Calculated properties

| Crystal | Space group | Method | Remark | Heat of formation [eV atom⁻¹] |
|---|---|---|---|---|
| ordered Rb$_{1.5}$K$_{0.5}$O | P-4m2, No. 115 | r2SCAN | - | -1.1 |
| Cs$_2$LiIrO$_6$ | Fm-3m, No. 225 | MACE-MPA-0+D3(BJ) (machine-learned potential) | - | -1.2 |
| ordered Ba$_{0.5}$Ca$_{0.5}$AgZn | P-3m1, No. 164 | HSE06 | - | -0.2 |
| LaHf$_2$Ga$_2$ | I4/mmm, No. 139 | LAK | doubtful: it includes the strain energy of another functional's geometry | -0.4 |
| SrZrAu$_2$ | P4/mmm, No. 123 | PET-OMat-S (machine-learned potential) | - | -0.6 |
| GeSi4C4Sn | P3m1 | r2SCAN-L | - | 0.2 |
| Mg2Cd3S3Te2 | R3m | HSE06 | - | -0.9 |
| HgMg$_2$S$_2$Te | P3m1, No. 156 | r2SCAN | - | -1.0 |
| HgZn4Se2Te3 | R3m | PBEsol+D3(BJ) | doubtful: it includes the strain energy of another functional's geometry | -0.3 |
| SnPbCd$_2$SeTe$_3$ | Pm, No. 6 | HSE06 | - | -0.4 |
| Ca$_3$GeS$_4$ | Pmm2, No. 25 | PET-OMat-S (machine-learned potential) | - | -1.7 |
| ordered Mg$_{0.25}$Cd$_{0.75}$S$_{0.5}$Se$_{0.5}$ | R-3m, No. 166 | MACE-MPA-0 (machine-learned potential) | - | -0.7 |